near-interface N_O in an a-HfO2/a-InGaZn4O7 stack, d = 6.5 Å from interface 2 into a-InGaZn4O7, first shell 1 Ga / 1 In / 2 Zn
functional: HISS
remark: one site in one model; a metastable level in HSE06; the glass itself may hold the carrier; includes a wider rearrangement of the stack; not converged with the cell's size; the same calculation in HSE06 missed its lab check
+2/+1 trap level above the valence band edge of amorphous InGaZn4O7: 2.62 eV